First-principles data

Crystal, Symmetry, Case, Functional, Remark, ΔEf [eV per atom]
GeGaSbSe, "P3m1, trigonal", "2D sheet, 1L nanosheet", rVV10, -, -0.13
ZrNiAuAl, P-3m1, -, GGA-PBEsol, -, -0.64
Rb2Li4Ac2Bi3Sb, "Cm, monoclinic", -, HSE, -, -0.85
Hf2NbTe6, C2/m, "sheet, 1 layer", r²SCAN, doubtful: it includes the strain energy of another functional's geometry, -0.77
Zn2SnGeS6, "R3, rhombohedral", -, r²SCAN+D3(BJ), -, -0.57
SnBiSe, P3m1, -, PET-MAD-S 1.6 (machine-learned potential), doubtful: it includes the strain energy of another functional's geometry, -0.24
Ag2WSe4, I-42m, "sheet, 1 layer", HSE, doubtful: it includes the strain energy of another functional's geometry, -0.27
Ba8Au2P, C2/m, -, MS-PBEl, doubtful: it includes the strain energy of another functional's geometry, -0.49
CaCu2Si, P63/mmc, -, DFT-LDA, doubtful: it includes the strain energy of another functional's geometry, -0.35
Fe3Ni5, "Cmmm, orthorhombic", -, DFT-LDA, doubtful: it includes the strain energy of another functional's geometry, -0.01
AgCd2AlSe4, "I-42m, tetragonal", -, SCAN+rVV10, doubtful: it includes the strain energy of another functional's geometry, -0.67
FrHPo, "Amm2, orthorhombic", -, r²SCAN, -, -0.58